Simulation summary

| Compound | System | Functional | Remark | min. N-Si bond distance [angstrom] | Longest N–Si bond length [angstrom] |
|---|---|---|---|---|---|
| amorphous Si₃N₄ with areal densities of 4.3 × 10¹⁴ NH₂/cm² and 4.3 × 10¹⁴ NH/cm² | surface N atom (bonded to 3 Si; 3.7 Å below the adsorbate-free surface's top heavy atom) beside intact adsorbed Ti(NMe2)4, adsorption density 0.86 nm⁻² | r2SCAN+rVV10 | one small patch, and a learned potential made the glass; the surface is metastable, as it has a lower form; partly dissociated, with a bond stretched by over 18%; a bond of the surface opens | 1.73 | 1.81 |